Calculated properties

crystal  case  functional  remark  result
O vacancy near an interface of the Hf0.5Zr0.5O2/SiO2/Si(001) stack  0.8 Å into the amorphous SiO2 from interface 3, the second interface of SiO2 with Hf0.5Zr0.5O2, at a site bonded to 1 Hf + 1 Si + 1 Zr  HSE06  one site in one model; this method missed its lab check  isotropic hyperfine coupling constant A_iso of the 177Hf nucleus with the most spin density, charge state +1 279.8 MHz
an O vacancy near the interface of amorphous HfO2 on amorphous Al2O3  1.7 Å into the amorphous HfO2 from interface 2, at a site bonded to 1 Al + 2 Hf  HSE06  one site in one model; the carrier is trapped on other atoms nearby; this method missed its lab check  isotropic hyperfine coupling constant A_iso of the 177Hf nucleus with the most spin density, charge state +1 181.2 MHz
an O vacancy near the interface of HfO2/SiO2 on Si(110)  0.6 Å into the amorphous SiO2 from interface 2, the first interface of SiO2 with HfO2, at a site bonded to 2 Hf + 1 Si  HSE06  one site in one model; this method missed its lab check  isotropic hyperfine coupling constant A_iso of the 177Hf nucleus with the most spin density, charge state +1 135.5 MHz
interstitial H near the monoclinic HfO2(001)/amorphous SiO2 interface  depth of 1.5 Å in amorphous SiO2 from interface 1, 1 O neighbor(s) in charge state +1, 1 Hf and 1 Si neighbor(s) in charge state -1  HSE06  one site in one model; the H stays a proton, with its electrons on the stack's own atoms; this method missed its lab check  isotropic hyperfine coupling constant A_iso of the 177Hf nucleus with the most spin density, charge state 0 -33.6 MHz